Simulation summary

1. ordered Mg0.5Zn0.5S in Pnma, (001) facet, slab thickness = 6.9 Å: hybrid DFT (HSE06) theoretical electronic band gap 3.82 eV